Formula  Symmetry  System  measured  Method  Remark  Result
titanium ditelluride (TiTe2)  P63mc  neutral H interstitial defect, 24-atom simulation cell  -  HSEsol  -  density of states within about 0.4 eV of the Fermi level 0.264 states/eV per atom
TiW2Al9  Fmmm  -  -  HSE06  -  calculated band gap 0.00 eV
Co3Ni2Al5  P4/mmm  -  -  r²SCAN  -  formation energy -0.59 eV/atom
HfTi2N2  Immm  -  -  BEEF-vdW  doubtful: it includes the strain energy of another functional's geometry  formation energy -1.46 eV/atom
selenium (Se)  Pm-3m  (111) surface plane, film 6.4 angstroms in thickness  Se (phase not stated): work function = 5.9 eV (clean surface in vacuum)  GGA-PBEsol  doubtful  work function 4.99 eV
PtNiAl2  Fm-3m  (110) surface, 4.2 Å film  -  GGA-PBEsol  -  calculated band gap 0.00 eV
cubic double perovskite strontium aluminum tantalate  -  Ru-for-Ta substitution, 1-in-4 replacement  -  r²SCAN  -  net spin moment of the cell 3 μB; largest spin moment on one atom 1.720 μB
CaMgN12  F222  -  -  LDA  doubtful: it includes the strain energy of another functional's geometry  formation energy -0.33 eV/atom
Ca2ZnNAs (100)  P21/m  film 19.0 angstroms in thickness  -  GGA-PBEsol  -  ionization potential 2.33 eV
La4Ni3CO7  C2  middle pair  -  LDA  -  density of states within about 0.4 eV of the Fermi level 0.499 states/eV per atom; net spin moment of the cell 0.000 μB; largest spin moment on one atom 0.000 μB
titanium disilicide (TiSi2)  P3212  Pb-for-Ti substitution, 1-in-9 replacement  -  r²SCAN  -  substitution energy 5.28 eV
RbFeMo2O8  P-3  (10-10) surface, 4.9 Å film  -  AM05  not the ground state; doubtful: it includes the strain energy of another functional's geometry  surface energy 0.36 J/m2